First-principles data

Within one-shot HSE06 on r²SCAN+rVV10 orbitals and geometries, a free-standing (011) film of 8 cation layers cut from polar orthorhombic (Pca21) ZrO2 (polar axis c, with 3 × (O replaced by 2 F) on each face per 38 Å² cell) (remark: not checked against measurements; includes the effect of the field from its faces' net charge) is found to have an excess energy per surface area (mean of both faces, relative to the crystal and free HF and H2O at 0 K) of -0.682 J/m² and an energy relative to the bulk monoclinic (P21/c) phase and free HF and H2O at 0 K of -138.9 meV per cation.

an unsupported (101) nanosheet comprising 8 cationic layers of orthorhombic Pca21-Hf0.5Zr0.5O2 (polarization along c, alternating Hf and Zr planes, 1 O per 37 Å² cell on each surface replaced by 2 F each) was studied in HSE06 on r²SCAN+rVV10 geometries (remark: not checked against measurements; includes the effect of the field from its faces' net charge; it may have no barrier to the lower form; only metastable), where its excess energy per surface area (mean of both faces, relative to the crystal and free HF and H2O at 0 K) equals 0.418 J/m², its energy relative to the bulk monoclinic (P21/c) phase and free HF and H2O at 0 K equals 186.6 meV per cation and its energy change from the bare film (per O replaced by 2 F, taking up HF and giving off H2O, negative if favorable) equals -3.164 eV.

a free-standing (011) film of 8 cation layers cut from polar orthorhombic (Pmn21) HfO2 (indexed on a 3.4 × 5.1 × 3.8 Å cell, bare, faces named by its polarization as cut) was studied in one-shot HSE06 on r²SCAN+rVV10 orbitals and geometries (remark: not checked against measurements; the film left that phase as it relaxed, and what it became depends on the search; the phase may yet survive in DFT; a lower form may have been missed), where its excess energy per surface area (mean of both faces, relative to the crystal) equals 0.486 J/m² and its energy relative to the bulk monoclinic (P21/c) phase equals 218.6 meV per cation.